Computed values

polar orthorhombic Hf0.5Zr0.5O2 (space group 29) with a cation-site Ti fraction of 6.25%, (111) film at -3% biaxial strain, one quasi-random Hf15Zr15Ti2O64 cell, uniform polarization reversal with the polar and spacer layers swapping roles | PBEsol (remark: not checked against measurements) | transition-state energy for polarization switching, relative to the initial polar state 28.2 meV per formula unit | ΔE between final and initial polarization states, E_final − E_initial, with dopants kept on their original sites -0.3 meV per formula unit | ½ΔP on switching, c-axis component 61.2 μC/cm2
wurtzite GaN alloyed with Gd at 16.7% of the cation sites, (0001) film at +2% biaxial strain, one quasi-random Ga40Gd8N48 cell, lowest unconstrained path found for polarization reversal in 48 formula units | r2SCAN+rVV10 (remark: not checked against measurements) | transition-state energy for polarization switching, relative to the initial polar state 80.8 meV per formula unit
(Zn, Si)-codoped w-AlN with Zn on 8.33% and Si on 8.33% of cation sites, (0001) film at -3% biaxial strain, one quasi-random Al40Zn4Si4N48 cell, uniform polarization reversal through the layered hexagonal structure | r2SCAN+rVV10 (remark: not checked against measurements) | transition-state energy for polarization switching, relative to the initial polar state 691.0 meV per formula unit | ΔE between final and initial polarization states, E_final − E_initial, with dopants kept on their original sites 0.9 meV per formula unit | ½ΔP on switching, c-axis component 151.2 μC/cm2
polar orthorhombic ZrO2 (space group Pca2₁), (111) film at +1% biaxial strain, lowest unconstrained path found for polarization reversal in 32 formula units | HSE06 on r2SCAN+rVV10 geometries (remark: not checked against measurements; the saddle is unconfirmed; may be too low) | transition-state energy for polarization switching, relative to the initial polar state 38.8 meV per formula unit